## gas-phase reaction Mo(cyclo[CH2CHCHCHCHCHCH])(CO)2 + Si(OH)(CH3)(OSiH3)2 → MoH(cyclo[CH2CHCHCHCHCHCH])(OSi(CH3)(OSiH3)2)(CO)2, second reactant: a molecular model of a silanol beside a methyl; surface modeled: a low-k organosilicate
r2SCAN-D4//ωB97X-D3(BJ) results
remark: not checked against measurements
ΔH‡ (298 K, singlet path, vs. separated reactants): -26.6 kJ/mol

## gas-phase proton-transfer reaction Rh(NH₂)F₅ + NH₃ → Rh(NH₂)₂F₄ + HF
ωB97M-V//ωB97X-D3(BJ) results
remark: this method missed its lab check on activation energies; spin-contaminated
Δ‡H at 298 K (quartet path, vs. separated reactants): -31.4 kJ/mol

## gas-phase proton-transfer reaction InH₂Cl + H₂ → InH₃ + HCl
PW6B95-D3(BJ)//ωB97X-D3(BJ) results
remark: the same calculation in ωB97M-V missed its lab check on activation energies
ΔH‡ (298 K, singlet path, vs. separated reactants): 119.8 kJ/mol

## gas-phase protolysis Hf(N(CH3)2)3Cp + HCOOH → Hf(N(CH3)2)3(HCOO) + CpH
PW6B95-D3(BJ)//ωB97X-D3(BJ) results
remark: the same calculation in ωB97M-V missed its lab check on activation energies; part of the path wasn't followed, so the barrier may be higher
ΔH‡ (298 K, singlet path, vs. separated reactants): 52.6 kJ/mol

## gas-phase proton-transfer reaction RhF₆ + CH₃OH → Rh(CH₃O)F₅ + HF
PBE0-D3(BJ)//ωB97X-D3(BJ) results
remark: the same calculation in ωB97M-V missed its lab check on activation energies; a structure keeps a stray imaginary mode
Δ‡H at 298 K (quartet path, vs. separated reactants): -30.0 kJ/mol

## gas-phase proton-transfer reaction WOF₄ + PH₃ → WO(PH₂)F₃ + HF
ωB97M-V//ωB97X-D3(BJ) results
remark: this method missed its lab check on activation energies
ΔH‡ (298 K, singlet path, vs. separated reactants): 114.9 kJ/mol

## gas-phase proton-transfer reaction GeH₂(NH₂)₂ + NH₃ → GeH(NH₂)₃ + H₂
PW6B95-D3(BJ)//ωB97X-D3(BJ) results
remark: the same calculation in ωB97M-V missed its lab check on activation energies
ΔH‡ (298 K, singlet path, vs. separated reactants): 158.9 kJ/mol

## gas-phase proton-transfer reaction TaI₅ + H₂O₂ → Ta(OOH)I₄ + HI
PBE0-D3(BJ)//ωB97X-D3(BJ) results
remark: the same calculation in ωB97M-V missed its lab check on activation energies
ΔH‡ (298 K, singlet path, vs. separated reactants): 21.6 kJ/mol